Task: estimate the r²SCAN+rVV10 result for a (110)-oriented surface of SeO2 (P4_2/mbc) (terminated by a half-occupied layer of O, with Se beneath, from the bulk band edges).
Answer: electron affinity (EA) 3.7 eV

Q: What does r²SCAN+rVV10 give for a (20-1)-oriented surface of NbCl4 (C2/m) (terminated by 3 Cl, with Cl beneath)?
A: The mean tensile surface stress (τ11 + τ22)/2 is 0.0 N/m.

Q: What does r2SCAN give for N on O's site in hexagonal La2O3 (P-3m1) (remark: the host may rearrange around N_O(+2); N_O(+3) may not be converged)?
A: The metastable (3+/2+) triple donor level above the valence band is 0.84 eV.

Task: estimate the HSE06 result for a N atom occupying an O lattice site neighboring a Ta atom occupying a Sn lattice site in rutile SnO2.
Answer: pair binding energy (positive = bound) for EF = Ev + Eg/2 -0.17 eV, pair binding energy (positive = bound) for n-type limit, EF = Ec 0.78 eV and pair binding energy (positive = bound) for neutral pair from neutral constituents 1.13 eV